First-principles data

Within r²SCAN, 1T-silicon ditelluride (remark: doubtful) is found to have a density of states within about 0.4 eV of the Fermi level of 0.348 states/eV per atom.

Within r²SCAN, a substitutional lead impurity at the indium site (site 1 of 5) in orthorhombic ordered BaIn3.5Al0.5 (No. 21) (sublattice concentration 1/21) is found to have a density of states within about 0.4 eV of the Fermi level of 0.287 states/eV per atom.

In substituting for Mg (site 2 of 3) in BaMg6Ag2 (P4/mmm) (4.17% In) was studied in r²SCAN, where its density of states within about 0.4 eV of the Fermi level equals 0.465 states/eV per atom.

A neutral copper vacancy defect in tetragonal MgAuCu2 (No. 123) (32-atom host supercell) was studied in r²SCAN, where its density of states within about 0.4 eV of the Fermi level equals 0.296 states/eV per atom.

tetragonal La2AsSe (No. 123) was studied in HSE, where its density of states within about 0.4 eV of the Fermi level equals 0.301 states/eV per atom.

Within WC, a substitutional scandium impurity at the yttrium site in tetragonal YPd5Sn (No. 123) (doped with 12.5% scandium) is found to have a density of states within about 0.4 eV of the Fermi level of 0.218 states/eV per atom.

monoclinic GeSbTe3 (No. 11) was studied in MS-B86bl, where its density of states within about 0.4 eV of the Fermi level equals 0.498 states/eV per atom.

Within LDA, W substituting for Ta (site 3 of 3) in Ta5V2C7 (R-3m) (6.67% W) is found to have a density of states within about 0.4 eV of the Fermi level of 0.403 states/eV per atom.

tetragonal Hf2PdAu3 (No. 99) was studied in HSE, where its density of states within about 0.4 eV of the Fermi level equals 0.198 states/eV per atom.

C substituting for N in Zr2InN (P63/mmc) (1 in 8) was studied in r2SCAN+SOC, where its density of states within about 0.4 eV of the Fermi level equals 0.387 states/eV per atom.

A neutral yttrium vacancy defect (next to 5 Al, 6 Y and 4 Zn) in orthorhombic Y3Zn2Al3 (No. 63) (48-atom host supercell) was studied in r2SCAN+D3(BJ)-ATM, where its density of states within about 0.4 eV of the Fermi level equals 0.571 states/eV per atom.

A substitutional silver impurity at the copper site in tetragonal Ca3Ni4Cu4 (No. 121) (sublattice concentration 1/12) was studied in GGA-PBEsol, where its density of states within about 0.4 eV of the Fermi level equals 0.711 states/eV per atom.

Co substituting for Ni (site 3 of 4) in Ni9ZnGa2 (P4/mmm) (1 in 36) was studied in r²SCAN (remark: doubtful: the run may have ended in a false, metastable or unconverged electronic or spin state), where its density of states within about 0.4 eV of the Fermi level equals 0.718 states/eV per atom, its spin polarisation near the Fermi level equals -55.04 %, its net spin moment of the cell equals 14.97 μB and its largest spin moment on one atom equals 1.950 μB.

Y substituting for Ti (15-fold site) in Ti5Sn3 (P63/mcm) (1 in 20) was studied in LDA, where its density of states within about 0.4 eV of the Fermi level equals 0.943 states/eV per atom.

Within rev-vdW-DF2, a neutral tantalum vacancy defect (site 3 of 3) in rhombohedral Ta3MoS7Se (No. 160) (36-atom host supercell) is found to have a density of states within about 0.4 eV of the Fermi level of 0.527 states/eV per atom.

A neutral tungsten vacancy defect (site 1 of 2) in trigonal W2MoAl3N6 (No. 156) (48-atom host supercell) was studied in r2SCAN+rVV10 (remark: doubtful: the cells may differ in a second way, such as a distortion that only some of them made, so their differences needn't come from the stated change), where its density of states within about 0.4 eV of the Fermi level equals 0.309 states/eV per atom, its spin polarisation near the Fermi level equals -13.59 %, its net spin moment of the cell equals 1.774 μB and its largest spin moment on one atom equals 0.329 μB.